{"formula": "MgHgZn2S4", "sg": "I-42m, No. 121", "case": "Fe_Mg", "xc": "r²SCAN with HSE06 band edges", "unpaired-electron count n_unp at a net charge of +1": 5, "unpaired-electron count n_unp at a net charge of 0": 4}
{"formula": "NaSnS2", "sg": "R-3m, No. 166", "xc": "r2SCAN", "V/N [Å3/atom]": 22.0}
{"formula": "4H-SiC", "sg": "P63mc", "case": "Be on Si's site next to N on C's site", "xc": "HSE06", "remark": "shallow levels aren't counted", "q_max (most positive stable charge) [e]": 0, "lowest stable net charge [e]": -1}
{"formula": "Y3IrO6", "sg": "R-3, No. 148", "case": "Ir_Y", "xc": "r²SCAN with HSE06 band edges", "unpaired-electron count n_unp at a net charge of +1": 1, "unpaired-electron count n_unp at a net charge of 0": 2, "unpaired-electron count n_unp at a net charge of -1": 1, "unpaired-electron count n_unp at a net charge of -2": 0.00, "unpaired-electron count n_unp at a net charge of -4": 0.00}
{"formula": "Y3SiTe2", "sg": "Immm", "case": "(001) surface, ending in Te over Y", "xc": "r²SCAN+rVV10", "displacement of surface tellurium atoms away from the middle of the slab [Å]": 0.09}
{"formula": "In2TiO5", "sg": "Pnma", "case": "In vacancy, site 4c at 0.1 0.25 0.08", "xc": "r²SCAN with HSE06 band edges", "remark": "further charges may be stable", "zero-phonon line energy E_ZPL for capture of an electron by the defect with charge +1 [eV]": 1.98, "relaxation energy for electron capture in charge state +1 [eV]": 1.65, "mean phonon energy E_ph for capture of an electron by the +1 charge state [meV]": 55, "classical nonradiative multiphonon (NMP) barrier for electron capture in charge state +1 [eV]": 0.02}
{"formula": "WN2", "sg": "Fd-3m", "case": "(111) surface, ending in half a plane of N over W, from the bulk band edges", "xc": "HSE06", "ionisation energy [eV]": 6.47}
{"formula": "V0.75Hf0.25N", "sg": "Fm-3m, No. 225", "case": "chemically disordered alloy", "xc": "r2SCAN", "mean separation between nearest-neighbor hafnium and nitrogen atoms [Å]": 2.17, "mean separation between nearest-neighbor vanadium and nitrogen atoms [Å]": 2.14}
{"formula": "SrPdIn", "sg": "Pnma, No. 62", "case": "v_Sr[0], Sr-rich", "xc": "r2SCAN", "ΔE_f without atomic relaxation [eV]": 2.79, "variation of the total magnetic moment [μ_B]": 0.0}
{"formula": "Ba3ZnON2", "sg": "P4/mmm", "case": "interstitial H", "xc": "HSE06", "(1+/0) level relative to the valence band maximum [eV]": 1.29, "(1+/0) level's depth below the conduction band minimum [eV]": 0.00}
{"formula": "Sm3InS6", "sg": "Pnnm, No. 58", "case": "(110) slab, S termination above In (out of In2S2) and S, from the bulk band edges", "xc": "HSE06", "remark": "4f levels left out", "ionisation energy [eV]": 6.30}
{"formula": "Ruddlesden-Popper SrLa2Al2O7", "sg": "I4/mmm", "case": "Sr vacancy, in the growth that favours it most", "xc": "r²SCAN with HSE06 band edges", "E_form (E_F at midgap) [eV]": 1.89}